{"compound": "orthorhombic LaFeO3", "system": "double counting: following, kelvin: 600", "method": "PBEsol+DMFT at 600 K, paramagnetic", "paramagnet's gap by DMFT [eV]": 2.9, "paramagnet's largest lasting local moment along one axis by DMFT [μB]": 4.6, "largest instantaneous local moment along one axis by DMFT [μB]": 4.67}
{"compound": "MgMn2Ni3Si3", "space_group": "Pnma", "system": "double counting: fixed, kelvin: 600", "method": "PBEsol+DMFT at 600 K with a fixed double counting, paramagnetic", "paramagnet's gap by DMFT [eV]": 0.0, "paramagnet's largest lasting local moment along one axis by DMFT [μB]": 2.8, "largest instantaneous local moment along one axis by DMFT [μB]": 3.14}
{"compound": "CuV2O4", "space_group": "Fd-3m", "system": "double counting: following, kelvin: 600", "method": "PBEsol+DMFT at 600 K, paramagnetic", "paramagnet's gap by DMFT [eV]": 0.0, "mass enhancement by DMFT": 3.7, "electronic heat capacity coefficient γ by DMFT, per formula unit [mJ/(mol K²)]": 162.4, "paramagnet's largest lasting local moment along one axis by DMFT [μB]": 1.3, "largest instantaneous local moment along one axis by DMFT [μB]": 1.75}
{"compound": "NiPd3Zn", "space_group": "I4mm", "system": "double counting: fixed, kelvin: 600", "method": "PBEsol+DMFT at 600 K with a fixed double counting, paramagnetic", "paramagnet's gap by DMFT [eV]": 0.0}
{"compound": "ZrV2Sn", "space_group": "Fm-3m", "system": "double counting: following, kelvin: 600", "method": "PBEsol+DMFT at 600 K, paramagnetic", "paramagnet's gap by DMFT [eV]": 0.0, "paramagnet's largest lasting local moment along one axis by DMFT [μB]": 2.3, "largest instantaneous local moment along one axis by DMFT [μB]": 2.85}
{"compound": "Fe3NiAs4", "space_group": "Pmc21", "system": "double counting: fixed, kelvin: 600", "method": "PBEsol+DMFT at 600 K with a fixed double counting, paramagnetic", "paramagnet's gap by DMFT [eV]": 0.0, "mass enhancement by DMFT": 1.8, "electronic heat capacity coefficient γ by DMFT, per formula unit [mJ/(mol K²)]": 29.8, "paramagnet's largest lasting local moment along one axis by DMFT [μB]": 0.7, "largest instantaneous local moment along one axis by DMFT [μB]": 1.89}
{"compound": "tetragonal LaFeAsO", "system": "double counting: following, kelvin: 600", "method": "PBEsol+DMFT at 600 K, paramagnetic", "paramagnet's gap by DMFT [eV]": 0.0, "paramagnet's largest lasting local moment along one axis by DMFT [μB]": 2.9, "largest instantaneous local moment along one axis by DMFT [μB]": 3.09}
{"compound": "cubic perovskite LaTiO3", "system": "double counting: following, kelvin: 600", "measured": "LaTiO3 (phase not stated): band gap = 0.2 eV (antiferromagnetic insulating state, below 125 K)", "method": "PBEsol+DMFT at 600 K, paramagnetic", "paramagnet's gap by DMFT [eV]": 0.0, "mass enhancement by DMFT": 1.4, "electronic heat capacity coefficient γ by DMFT, per formula unit [mJ/(mol K²)]": 7.1, "paramagnet's largest lasting local moment along one axis by DMFT [μB]": 0.2, "largest instantaneous local moment along one axis by DMFT [μB]": 1.31}